Computed values

| Crystal | Case | Method | Remark | Result |
|---|---|---|---|---|
| gas-phase reaction Hf(NEt2)4 + NH3 → Hf(NH2)(NEt2)3 + HNEt2 | - | ωB97M-V//PBE0-D3(BJ) | not checked against measurements | ΔH_rxn at 298 K 2.5 kJ mol⁻¹; ΔrG (298 K, 1 bar) -10 kJ mol⁻¹; ΔrG (500 K, 1 bar) -21 kJ mol⁻¹; ΔrG (700 K, 1 bar) -32 kJ mol⁻¹ |
| homogeneous gas reaction ReF6 + SiH3 → ReF5 + SiH3F (abstraction route) | - | PW6B95-D3(BJ)//ωB97X-D3(BJ) | the same calculation in ωB97M-V missed its lab check on transition metals' reaction enthalpies; strong spin-orbit coupling is left out | ΔrH(298 K) -250.5 kJ mol⁻¹ |
| the gas-phase insertion AlF3 + SiF2 → Al(SiF3)F2 | - | CCSD(T)//ωB97X-D3(BJ) | - | ΔrH(298 K) -106.6 kJ mol⁻¹ |
| metathesis reaction GeH4 + Al(CH3)3 → GeH3CH3 + AlH(CH3)2 in the gas phase | - | PBE0-D3(BJ)//ωB97X-D3(BJ) | not checked against measurements | ΔrH(298 K) 16.4 kJ mol⁻¹ |
| gas-phase protolysis MoH2Cp2 + HI → MoH2CpI + CpH | - | PW6B95-D3(BJ)//ωB97X-D3(BJ) | the same calculation in ωB97M-V missed its lab check on transition metals' reaction enthalpies | ΔrH(298 K) 132.9 kJ mol⁻¹ |
| gas-phase ligand exchange Ir(acac)(CO)2 + Al(C2H5)3 → Ir(C2H5)(CO)2 + Al(C2H5)2(acac) | acac: acetylacetonate | PW6B95-D3(BJ)//ωB97X-D3(BJ) | not checked against measurements | ΔrH(298 K) -104.2 kJ mol⁻¹ |
| gas-phase reaction ZrCp2Cl2 → ZrCpCl2 + Cp | - | r2SCAN+rVV10//PBE0-D3(BJ) | not checked against measurements | ΔrH(298 K) 356.5 kJ mol⁻¹ |
| gas-phase reaction AlH3 + H2O → AlH2(OH) + H2 | - | CCSD(T)//PBE0-D3(BJ) | not checked against measurements | ΔH_rxn at 298 K -130.4 kJ mol⁻¹ |
| gas-phase reaction CH3CH(CH3)NCH2 → CH3CHNCH2 + CH3 | - | r2SCAN-D4//PBE0-D3(BJ) | not checked against measurements | ΔrH(298 K) 267.8 kJ mol⁻¹ |
| the gas-phase reaction Co(Me-amd)2 → Co(CH3NC(CH3)N)(Me-amd) + CH3 | Me-amd: N,N'-dimethylacetamidinate | optB88-vdW//PBE0-D3(BJ) | not checked against measurements; a ground state's spin is unsure | ΔrH(298 K) 222.4 kJ mol⁻¹ |
| gas-phase protolysis IrCp(CO)2 + HI → IrI(CO)2 + CpH | - | ωB97M-V//ωB97X-D3(BJ) | this method missed its lab check on transition metals' reaction enthalpies | ΔrH(298 K) 85.1 kJ mol⁻¹; ΔrG(100 °C, 1 bar) 69.6 kJ mol⁻¹; ΔrG(200 °C, 1 bar) 65.7 kJ mol⁻¹; ΔrG(300 °C, 1 bar) 62.0 kJ mol⁻¹; ΔrG(400 °C, 1 bar) 58.5 kJ mol⁻¹ |
| gas-phase reaction GeH3(OMe) → GeH4 + HCHO | - | CCSD(T)//PBE0-D3(BJ) | not checked against measurements | ΔH_rxn at 298 K 100.1 kJ mol⁻¹ |
| gas-phase reaction Te(OMe)2 + H2O → Te(OH)(OMe) + MeOH | - | PBE0-D3(BJ) | not checked against measurements | ΔH_rxn at 298 K 7.7 kJ mol⁻¹; reaction entropy at a temperature of 298 K and a pressure of 1 bar 20 J/(mol K) |
| gas-phase reaction Al(CH3)2Br → Al(CH2)Br + CH4 | - | rev-vdW-DF2//PBE0-D3(BJ) | not checked against measurements | ΔrH(298 K) 263.7 kJ mol⁻¹ |
| the gas-phase reaction SiMe3(OiPr) → SiHMe3 + Me2CO | - | ωB97M(2)//PBE0-D3(BJ) | not checked against measurements | ΔH_rxn at 298 K 153.6 kJ mol⁻¹ |
| the gas-phase reaction Ag(OEt) → Ag(OH) + C2H4 | - | ωB97M-V//PBE0-D3(BJ) | not checked against measurements | ΔH_rxn at 298 K 54.1 kJ mol⁻¹; ΔrG (298 K, 1 bar) 11 kJ mol⁻¹; ΔrG (500 K, 1 bar) -20 kJ mol⁻¹; ΔrG (700 K, 1 bar) -50 kJ mol⁻¹ |